Computed values

r2SCAN+rVV10//rev-vdW-DF2 run on SiBr2I2* → SiBr2I* + I* on the Si-terminated Mo5Si3(110) surface (remark: not checked against measurements) finished: reaction energy E_rxn, non-interacting separate adsorbates = -0.38 eV
LAK ΔSCF on r2SCAN geometries run on amorphous In-Ga-Zn oxide (In:Ga:Zn = 5:1:3), O atom (neighbours Zn at 2.08 Å (which has 4 O), In at 2.17 Å (6 O), In at 2.18 Å (6 O), In at 2.29 Å (5 O)), defect-free, quenched sample 5 (remark: not checked against measurements; a learned potential made the glass) finished: O 1s core-level binding energy shift relative to the O average in the defect-free film = -0.24 eV
DD-PBE0 on HSE06 geometries run on B1 MgO, (B_Mg + Sc_Mg) complex, charge +1, spin 1/2, about Cs symmetry, nucleus: Sc with 6 O at 2.04 to 2.19 Å, part of the defect, 3.45 Å from the atom with the most spin (remark: transition-metal guests' couplings missed their lab check) finished: Fermi contact hyperfine coupling of ⁴⁵Sc = -2.11 MHz, axial ⁴⁵Sc HFC parameter b (A_∥ = A_iso + 2b) = 0.44 MHz
optB88-vdW//rev-vdW-DF2 run on cyclo-CH2CH2CH2CH2CH2CH2CHCH adsorbed on Rh(100) (remark: the same calculation in rev-vdW-DF2 missed its lab check on binding energies) finished: adsorption Gibbs free energy ΔG_ads(T, p) at T = 200 °C and p = 10 Pa, harmonic approximation = -0.52 eV, adsorption Gibbs free energy ΔG_ads(T, p) at T = 300 °C and p = 10 Pa, harmonic approximation = -0.24 eV, adsorption Gibbs free energy ΔG_ads(T, p) at T = 400 °C and p = 10 Pa, harmonic approximation = 0.04 eV
DFT (PBEsol) run on HfO2:(La,Ta) in the polar Pca2₁ phase, on 6.25% and 6.25% of cation sites respectively, +2% biaxial strain relative to the polar phase's (001) plane, lowest-energy orientation for this phase, one Hf28La2Ta2O64 SQS cell (remark: not checked against measurements) finished: calculated E_g (counting any defect levels) = 3.70 eV
HISS run on O vacancy with added N near the amorphous HfO2/amorphous SiO2 interface, at a depth of 0.8 Å in amorphous SiO2 from interface 1 (remark: one site in one model; not checked against measurements) finished: passivation reaction energy referenced to N2 molecules, with the Fermi level at mid-gap of amorphous HfO2 (negative = exothermic) = -1.21 eV, passivation reaction energy with NH3 as source and 3/2 H2 as by-product, E_F at mid-gap of amorphous HfO2 (negative if exothermic) = 0.02 eV
r2SCAN on HSE06 geometries run on zinc blende SiGe, Ni_Si defect, an ordered alloy, charge +1, spin 1/2, about C3v symmetry, nucleus: Si with 4 Ge at 2.39 to 2.41 Å, 3.94 Å from the atom with the most spin, mean of 3 alike (remark: sensitive to the k-mesh; the isotropic part lacks core polarization) finished: Fermi-contact hyperfine coupling a for silicon-29 = -23.2 MHz, A_dip(²⁹Si) (A∥ = A_iso + 2A_dip) = -4.69 MHz
r2SCAN on HSE06 geometries run on wurtzite AlN (P63mc), Be on Al's site next to Ti on Al's site, charge +1, spin 1/2, about Cs symmetry, nucleus: Al with 4 N at 1.87 to 1.89 Å, 1.89 Å from the atom with the most spin (remark: the isotropic part lacks core polarization) finished: isotropic ²⁷Al HFCC = -27.7 MHz, ²⁷Al anisotropic hyperfine constant b (A∥ = a + 2b) = 0.85 MHz
r2SCAN+rVV10 run on adsorbed Sb 2-mer on O-modified W(110) (2×1 adlayer, θ = 1/2, threefold-coordinated sites), minimum-energy configuration found, non-reacted with the surface (remark: this method missed its lab check) finished: binding energy per atom relative to isolated adatoms (positive = bound) = -0.06 eV, E_(N−1) + E_1 − E_N (adsorbed clusters and isolated adatom) = -0.11 eV, mean adsorption energy per atom relative to free atoms (positive = exothermic) = 3.38 eV
r2SCAN meta-GGA run on Re on Ru's site in amorphous Ru50Zr50, mean over sites (remark: not checked against measurements; a learned potential made the glass; sites were chosen for an easy hop of the host's atom) finished: E_b(solute–V_Ru), neighbouring pair, positive for attraction = 0.00 eV, ΔE‡ for the hop into a neighboring Ru vacancy = 1.26 eV
r2SCAN+rVV10 run on clean Al(111), Cl atom (in Cl4W; bonded to W, and to Al of the surface; one of 2 alike) of the adsorbed product of the step WCl5 → WCl4* + Cl*, adsorbate coverage of 0.91 per nm² (remark: the product may have lower forms) finished: length of the Cl–W bond = 2.45 Å, Cl(adsorbate)-Al(surface) bond distance = 2.32 Å, perpendicular height above the outermost heavy atom of the adsorbate-free substrate = 2.6 Å
ωB97M-V/C-PCM//B3LYP-D4 run on aqueous cleavage of the Si-O bond of Si(OH)3-OB(OH)3⁻ (a cluster model of borosilicate glass) by HO2⁻ (keeping its O-O bond), explicit solvation by 3 further H2O, 1 mol dm⁻³ etchant, associative mechanism as an alternative to the lowest route found (remark: this method missed its lab check; continuum solvation is poor at so high a charge) finished: overall free-energy barrier ΔG‡ (25 °C, largest climb from the reactants or any earlier minimum) = 65.8 kJ mol⁻¹
harmonic transition-state theory on RPBE//rev-vdW-DF2 run on (CH3)3CNH2* → CH3C(CH2)(CH3)NH2* + H* on Ru(0001) precovered with 9.8 O/nm², A = 1.02 nm² (remark: any barrier to entering the layer is left out; may be too fast, as any rise to the separated fragments isn't counted) finished: log10 of the reactive sticking probability at 300 °C, assuming no blocking by the layer = -11.8
LAK on r2SCAN geometries run on amorphous indium-zinc oxide (1:3 In:Zn), O atom (bonded to 1 In and 3 Zn; 3.68 Å from the defect) at an O vacancy (charge +2; the missing O was bonded to 1 In and 3 Zn; nearest metals Zn at 2.1 Å, Zn at 2.1 Å, In at 2.5 Å, Zn at 2.8 Å and In at 3.3 Å) (remark: such values missed their lab check; a learned potential made the glass) finished: ¹⁷O quadrupolar coupling constant C_Q = -2.42 MHz
LAK on r2SCAN geometries run on amorphous indium-gallium oxide (1:2 In:Ga), O atom (bonded to 2 In and 1 Ga at 1.79 to 2.17 Å) (the higher in coupling of 2 such), quenched structure 3, no defects (remark: such values missed their lab check; a learned potential made the glass) finished: ¹⁷O quadrupolar coupling constant C_Q = 5.24 MHz
r2SCAN meta-GGA run on substitutional P on the Ti site in amorphous Ru50Ti50, site average (remark: a learned potential made the glass) finished: QTAIM charge of P = -0.75 e, Bader region volume of the P atom = 14.9 Å^3, magnetic moment of P = 0 Bohr magnetons, separation of the phosphorus atom from its closest neighbor = 2.35 Å